formula, symmetry, theory, logarithmic volume derivative of the magnetic moment, B [GPa]
TaMnFeGa, F-43m, r²SCAN, 0.99, 154